formula; space group; system; theory; result
V₄MnMg₃Cu₂O₁₆; C2/m; -; r2SCAN+U; volume 11.1 Å³/atom
PdNb₂Sc; P4/mmm; -; r2SCAN; formation energy -0.20 eV/atom
Hg₄BiTlS₄; F-43m; -; r2SCAN+rVV10; bulk modulus 37 GPa
U₂ZnO₆; P321; -; r2SCAN; "density 8.77 g/cm³; energy above competing phases 10 meV/atom; cohesive energy 6.37 eV/atom"
Cu₅SeS₄; P-1; -; r2SCAN+rVV10; volume 17.2 Å³/atom
PtHf4N3; P63/mmc; -; PBEsol; "shear modulus 107.2 GPa; Young's modulus 280 GPa"
Cs35Au36; Pmm2; -; r2SCAN; centre of the filled Au d states -3.68 eV
Be₂B₂O₅; C2; -; r2SCAN; volume 6.9 Å³/atom
Cu₃YO₆; P2₁/c; -; r2SCAN; "density 5.78 g/cm³; energy above competing phases 11 meV/atom; cohesive energy 4.77 eV/atom"
MoCu₂O₄; R-3; (11-20) surface; r2SCAN+U+rVV10; surface energy 0.55 J/m2
Al₄InAs₅; I-4; -; r2SCAN+rVV10; volume 23.6 Å³/atom
Bi₃GdO₆; P-1; -; r2SCAN+rVV10; "largest atomic moment 6.88 μB; magnetisation 0.00 T; lead of parallel spins over the best other order -1 meV per magnetic atom"